{"compound": "Co₃Pd₅", "space_group": "P4/mmm, no. 123", "system": "(001) plane strained biaxially by -1.5%", "method": "PBEsol", "theoretical E_g [eV]": 0.00}
{"compound": "TiV5Mo2", "space_group": "I4/mmm", "method": "HSE06", "theoretical E_g [eV]": 0.00}
{"compound": "HP-bismuth(III) oxide", "method": "HSEsol", "theoretical E_g [eV]": 2.52, "experimental value": "Bi2O3 (tetragonal): band gap = 2.78 eV"}
{"compound": "C₁₀H₈Br₂Cl₂N₂Pd", "space_group": "P1̄, no. 2", "method": "HSE06+D3(BJ)", "theoretical E_g [eV]": 4.19}